Simulation summary

Q: What does HSE06 give for a (101) film of LaPd4In2 (about 9 Å thick (on the ordered crystal's own axes))?
A: The theoretical Eg is 0.00 eV.

Q: What does PBEsol give for the (100) surface of PdCrO4 (I41md) (9.5 Å film)?
A: The DOS near EF (about ±0.2 eV) is 0.446 states/eV per atom, the degree of spin polarisation around EF is 37.52 % and the maximum atom-resolved spin moment is 1.573 μ_B.